{"compound": "rock-salt yttrium antimonide", "system": "at the lattice parameters of YBi", "method": "PW91", "density of states within about 0.2 eV of the Fermi level [states/eV per atom]": 0.141}
{"compound": "GeSi₃C₃Sn", "space_group": "P3m1", "system": "+0.8% axial strain in the [112̄0] direction", "method": "LDA", "density of states within about 0.2 eV of the Fermi level [states/eV per atom]": 0.128}
{"compound": "NaAlZr₂O₆", "space_group": "P4/mmm", "method": "PBE", "remark": "doubtful", "density of states within about 0.2 eV of the Fermi level [states/eV per atom]": 0.074}
{"compound": "cubic Laves phase NbCo₂", "system": "(001) plane strained biaxially by -2%", "method": "PBEsol", "density of states within about 0.2 eV of the Fermi level [states/eV per atom]": 1.607}
{"compound": "TiNbCAl", "space_group": "R3m", "method": "LDA", "density of states within about 0.2 eV of the Fermi level [states/eV per atom]": 0.299, "mean Fermi velocity [10⁵ m/s]": 3.242}
{"compound": "HfTa₂CN₂", "space_group": "P3m1", "method": "optB88-vdW", "density of states within about 0.2 eV of the Fermi level [states/eV per atom]": 0.366}
{"compound": "LiPt4Au2Cd", "space_group": "Pmmm", "method": "PBE", "density of states within about 0.2 eV of the Fermi level [states/eV per atom]": 0.485, "shear modulus (Hill average) [GPa]": 41.50, "Young's modulus (Hill average) [GPa]": 114.2}
{"compound": "CrZrN2", "space_group": "P4/mmm", "method": "PBEsol", "density of states within about 0.2 eV of the Fermi level [states/eV per atom]": 0.354, "mean Fermi velocity [10⁵ m/s]": 5.783, "spin polarisation near the Fermi level [%]": 16.93, "largest spin moment on one atom [μB]": 2.674}
{"compound": "TaWCrC", "space_group": "P3̄m1", "system": "under uniaxial strain of +2.4% in the [0001] direction, other dimensions fixed", "method": "PBEsol", "density of states within about 0.2 eV of the Fermi level [states/eV per atom]": 0.867}
{"compound": "TaWMoP3", "space_group": "Amm2", "system": "+2.4% uniaxial strain along [100]", "method": "PBEsol", "density of states within about 0.2 eV of the Fermi level [states/eV per atom]": 0.433, "energy relative to the unstrained cell [meV/atom]": 9.149, "uniaxial stress, positive in tension [GPa]": 8.264}
{"compound": "ferrous chloride (FeCl₂)", "space_group": "R3̄m", "method": "LDA", "density of states within about 0.2 eV of the Fermi level [states/eV per atom]": 0.823, "mean Fermi velocity [10⁵ m/s]": 1.395, "spin polarisation near the Fermi level [%]": -100, "largest spin moment on one atom [μB]": 3.438, "observed": "ordered moment 4.4 μB (hexagonal, for Fe, neutron diffraction)"}
{"compound": "BaCrSb₂", "space_group": "I4/mmm", "method": "PBE", "density of states within about 0.2 eV of the Fermi level [states/eV per atom]": 0.717, "largest spin moment on one atom [μB]": 3.849}
{"compound": "Hf₃Nb₃C₄", "space_group": "P3m1", "method": "optB88-vdW", "density of states within about 0.2 eV of the Fermi level [states/eV per atom]": 0.511}
{"compound": "Sr2TiMoO6", "space_group": "P4/mmm", "method": "PBE", "density of states within about 0.2 eV of the Fermi level [states/eV per atom]": 0.264}
{"compound": "MgCd", "space_group": "Pm-3m", "method": "LDA", "density of states within about 0.2 eV of the Fermi level [states/eV per atom]": 0.344, "mean Fermi velocity [10⁵ m/s]": 12.59}
{"compound": "magnesium silicon nitride (MgSiN₂)", "space_group": "P6̄m2", "method": "WC", "density of states within about 0.2 eV of the Fermi level [states/eV per atom]": 0.603, "mean Fermi velocity [10⁵ m/s]": 2.022}
{"compound": "Sn₂GeSi₂", "space_group": "R3m", "method": "r²SCAN", "remark": "doubtful", "density of states within about 0.2 eV of the Fermi level [states/eV per atom]": 0.020}
{"compound": "LaRhAs", "space_group": "I4₁md", "system": "+1.5% axial strain in the [110] direction", "method": "PW91", "density of states within about 0.2 eV of the Fermi level [states/eV per atom]": 0.565}
{"compound": "Pt2P", "space_group": "Fm-3m", "method": "LDA", "density of states within about 0.2 eV of the Fermi level [states/eV per atom]": 0.917, "mean Fermi velocity [10⁵ m/s]": 3.963}
{"compound": "SbGaSe₂Te", "space_group": "Pm", "system": "+4.5% axial strain in the [100] direction", "method": "r2SCAN+D4", "density of states within about 0.2 eV of the Fermi level [states/eV per atom]": 0.262}
{"compound": "CoPt₂NiSi₂", "space_group": "R3m", "method": "SCAN", "density of states within about 0.2 eV of the Fermi level [states/eV per atom]": 0.599}
{"compound": "TiNi2In", "space_group": "Fm-3m", "system": "+1.5% biaxial strain in the (001) plane, other dimensions held", "method": "LAK", "density of states within about 0.2 eV of the Fermi level [states/eV per atom]": 0.833, "mean Fermi velocity [10⁵ m/s]": 2.969}
{"compound": "Ag₆InSn", "space_group": "P4/mmm", "system": "(001) plane strained biaxially by +2%", "method": "LDA", "density of states within about 0.2 eV of the Fermi level [states/eV per atom]": 0.303, "energy relative to the unstrained cell [meV/atom]": 2.343, "mean in-plane stress, positive in tension [GPa]": 1.083}
{"compound": "CoPd", "space_group": "P6̄m2", "method": "PW91", "density of states within about 0.2 eV of the Fermi level [states/eV per atom]": 1.059, "mean Fermi velocity [10⁵ m/s]": 3.263, "spin polarisation near the Fermi level [%]": -74.48, "largest spin moment on one atom [μB]": 1.962, "observed": "CoPd (phase not stated): ordered moment 2 μB (for Co, neutron diffraction)"}